Simulation summary

At the r2SCAN level, bcc W Σ3 (111)[1-10] symmetric tilt grain boundary containing S solute (lowest-energy site, one solute atom per 0.70 nm²) shows a d_min(S-W) at the S solute of 2.23 Å, a Bader charge on the S solute atom of -1.25 e and a Voronoi volume of the S solute of 13.1 Å3.